Simulation summary

| Compound | System | Theory | Remark | Decimal logarithm of the equilibrium constant K at 25 °C |
|---|---|---|---|---|
| the aqueous equilibrium [MoO2(OH)2(H2O)] + C2H5NO2 ⇌ [MoO2(C2H4NO2)(OH)(H2O)] + H2O | ligand, in any protonation state: acetohydroxamate | r2SCAN-D4/SMD//B3LYP-D4 with no outer waters | not checked against measurements, and ωB97M-V/SMD's mean absolute error on binding constants is 8.1 log units | 7.2 |
| [Ti(OH)4(H2O)2](aq) + C2F3O2⁻(aq) + H⁺(aq) ⇌ [TiO(C2F3O2)(OH)(H2O)3](aq) + H2O | ligand, in any protonation state: trifluoroacetate | LC-ωPBE-D3(BJ)/SMD//B3LYP-D4 with no outer waters and a literature proton hydration energy | not checked against measurements, and ωB97M-V/SMD's mean absolute error on binding constants is 8.1 log units | 7.0 |
| the aqueous equilibrium [TiOF3(OH)]²⁻ + HF ⇌ [TiOF4]²⁻ + H2O | - | r2SCAN-D4/SMD//B3LYP-D4 with 12 explicit outer waters | not checked against measurements, and ωB97M-V/SMD's mean absolute error on binding constants is 1.8 log units | 4.4 |
| [TiO(HPO4)(H2O)4](aq) + H3PO4(aq) = [TiO(H2PO4)2(H2O)3](aq) + H2O | ligand, in any protonation state: phosphate | PBE0-D3(BJ)/SMD//B3LYP-D4 with no outer waters | not checked against measurements, and ωB97M-V/SMD's mean absolute error on binding constants is 8.1 log units | 9.7 |
| [Ge(OH)6]²⁻ + H2O2 ⇌ [Ge(HO2)(OH)5]²⁻ + H2O in water | ligand, in any protonation state: peroxide | DLPNO-CCSD(T)/CBS//B3LYP-D4 plus ωB97M-V/SMD solvation with no outer waters | not checked against measurements, and ωB97M-V/SMD's mean absolute error on binding constants is 8.1 log units | 4.4 |
| aqueous equilibrium [CrO2Cl(OH)] + Cl⁻ + H2O + H⁺ ⇌ [CrO2Cl2(H2O)2] | - | r2SCAN-D4/SMD//B3LYP-D4 with no outer waters and a literature proton hydration energy | not checked against measurements, and ωB97M-V/SMD's mean absolute error on binding constants is 8.1 log units | -3.4 |
| the aqueous equilibrium [Zr(OH)2(H2O)6]²⁺ + Cl⁻ + H⁺ ⇌ [ZrCl(OH)(H2O)6]²⁺ + H2O | - | DLPNO-CCSD(T)/CBS//B3LYP-D4 plus ωB97M-V/SMD solvation with no outer waters and a literature proton hydration energy | not checked against measurements, and ωB97M-V/SMD's mean absolute error on binding constants is 8.1 log units | 7.8 |
| aqueous equilibrium [NbO(OH)4(H2O)]⁻ + C2H5NO2 ⇌ [NbO(C2H4NO2)(OH)3]⁻ + 2 H2O | ligand, in any protonation state: glycinate | DLPNO-CCSD(T)/CBS//B3LYP-D4 plus ωB97M-V/SMD solvation with no outer waters | not checked against measurements, and ωB97M-V/SMD's mean absolute error on binding constants is 8.1 log units | 7.0 |
| aqueous equilibrium [B(OH)4]⁻ + C4H6O6 ⇌ [B(C4H4O6)(OH)2]⁻ + 2 H2O | ligand, in any protonation state: L-tartrate | LC-ωPBE-D3(BJ)/SMD//B3LYP-D4 with no outer waters | not checked against measurements, and ωB97M-V/SMD's mean absolute error on binding constants is 8.1 log units | 11.4 |
| [Ti(OH)4(H2O)2](aq) + H3PO4(aq) = [TiO(HPO4)(H2O)4](aq) + H2O | ligand, in any protonation state: phosphate | PBE0-D3(BJ)/SMD//B3LYP-D4 with 12 explicit outer waters | not checked against measurements, and ωB97M-V/SMD's mean absolute error on binding constants is 1.8 log units | 6.7 |
| the aqueous equilibrium [NbO(OH)3(H2O)2] + C2H5NO2 ⇌ [NbO(C2H4NO2)(OH)2(H2O)] + 2 H2O | ligand, in any protonation state: glycinate | ωB97M-V/SMD//B3LYP-D4 with 12 explicit outer waters plus a DLPNO-CCSD(T) correction found without them | not checked against measurements, and ωB97M-V/SMD's mean absolute error on binding constants is 1.8 log units | 1.5 |
| the aqueous equilibrium [Zr(OH)4(H2O)2] + CH4N2O ⇌ [Zr(CH4N2O)(OH)4(H2O)] + H2O | ligand, in any protonation state: urea | LC-ωPBE-D3(BJ)/SMD//B3LYP-D4 with no outer waters | not checked against measurements, and ωB97M-V/SMD's mean absolute error on binding constants is 8.1 log units | 1.2 |